Computed values

HSE06 hybrid DFT predicts that calcium gallium oxide (CaGa₄O₇) (space group C2/c) has a magnetization M of 0.00 Bohr magnetons per atom.
r2SCAN meta-GGA gives Ti2OsAl (space group Fm-3m) a magnetization M of 0.00 Bohr magnetons per atom.
r²SCAN+rVV10 gives Cs₂Al₄Sb₃Te₂I (space group P-4m2) a magnetization M of 0.00 Bohr magnetons per atom.
r2SCAN meta-GGA predicts that CsLiCa₂Tc₂O₁₀ (space group P4/nmm) has a magnetization M of 0.00 Bohr magnetons per atom.
HSE06 hybrid DFT predicts that calcium tin oxide (Ca₆SnO₈) (space group Fm-3m) has a magnetization M of 0.00 Bohr magnetons per atom.
r²SCAN+U predicts that calcium manganese oxide (CaMn₂O₄) (space group Pbcm) has a magnetization M of 0.00 Bohr magnetons per atom.
r²SCAN+rVV10 gives bismuth magnesium telluride (Bi₂MgTe₄) (space group Fd-3m) a magnetization M of 0.00 Bohr magnetons per atom.
HSE06 hybrid DFT gives ordered Ba₀.₇₅Sr₀.₂₅O (space group Pm-3m) a magnetization M of 0.00 Bohr magnetons per atom.